Simulation summary

formula & space group & system & method & remark & result & measured \\
\hline
InSbSe & #8 & tellurium dopant on a selenium site (site 2 of 2), substituted fraction x = 1/12 & GW (G0W0 from r²SCAN) & - & calculated widest gap near the Fermi level 1.727 eV; calculated gap between filled and empty levels 1.727 eV & - \\
palmierite-type V$_{2}$Sr$_{3}$O$_{8}$ & - & tantalum dopant on a vanadium site, substituted fraction x = 1/4 & hybrid DFT (HSE06) & - & calculated widest gap near the Fermi level 5.314 eV; calculated gap between filled and empty levels 5.314 eV & undoped V2Sr3O8 (rhombohedral, R-3m): optical gap = 3.85 eV (fundamental absorption boundary, optical absorption) \\
kyanite (Al$_{2}$SiO$_{5}$) & - & - & DD-r²SCANH & - & calculated widest gap near the Fermi level 9.934 eV; calculated gap between filled and empty levels 9.934 eV & band gap = 9.4 eV (kyanite, 300 K, normal-incidence specular reflectance) \\
ReSrO$_{3}$ & #12 & - & hybrid DFT (HSE06) & - & calculated widest gap near the Fermi level 1.866 eV; calculated gap between filled and empty levels 1.866 eV & - \\
BaNiSe2O8 & R-3 & neutral O interstitial, 36-atom cell & HISS & - & calculated widest gap near the Fermi level 5.494 eV; calculated gap between filled and empty levels 5.494 eV; net spin moment of the cell 6 μB; largest spin moment on one atom 1.801 μB & - \\
PtBr$_{2}$I$_{2}$ & #2 & rhodium dopant on a platinum site, substituted fraction x = 1/6 & HSE06+D3(BJ) & - & calculated widest gap near the Fermi level 1.289 eV; calculated gap between filled and empty levels 0.000 eV & - \\
In3Al3P5Sb & Pm & - & GAM & - & calculated widest gap near the Fermi level 0.620 eV; calculated gap between filled and empty levels 0.620 eV & - \\
Ga3Al2P4Sb & Cm & - & hybrid DFT (HSE06) & - & calculated widest gap near the Fermi level 1.421 eV; calculated gap between filled and empty levels 1.421 eV & - \\
SnTi$_{2}$Sr$_{3}$O$_{9}$ & #164 & zirconium dopant on a titanium site, substituted fraction x = 1/4 & DFT (r2SCAN) & - & calculated widest gap near the Fermi level 2.980 eV; calculated gap between filled and empty levels 2.980 eV & - \\
Li$_{6}$NCl$_{3}$ & #164 & selenium dopant on a chlorine site (site 1 of 2), substituted fraction x = 1/12 & DFT (LDA) & doubtful: the moment doesn't fit the electron count, so bands are partly filled on this k-mesh & calculated widest gap near the Fermi level 2.512 eV; calculated gap between filled and empty levels 0.000 eV & - \\
TiZr$_{2}$Pb$_{3}$O$_{9}$ & #38 & - & DFT-PBEsol & - & calculated widest gap near the Fermi level 2.684 eV; calculated gap between filled and empty levels 2.684 eV & - \\
Al$_{5}$GaP$_{6}$ & #146 & nickel dopant on an aluminum site (site 2 of 3), substituted fraction x = 1/20 & PBEsol+SOC & doubtful: the moment doesn't fit the electron count, so bands are partly filled on this k-mesh & calculated widest gap near the Fermi level 1.161 eV; calculated gap between filled and empty levels 0.000 eV & - \\